Calculated properties

Crystal  Symmetry  Theory  Compression modulus [GPa]
Hg3MgS2Se2  Cmm2  PET-MAD-S 1.6 (machine-learned potential)  50
intermetallic Pd2AuSn  P4/mmm  PET-OMat-S (machine-learned potential)  134
HfTa2SiC4  P3m1  HISS  204
Sc2In3YSb6 (scandium indium yttrium antimonide)  P3m1  MACE-MPA-0 (machine-learned potential)  51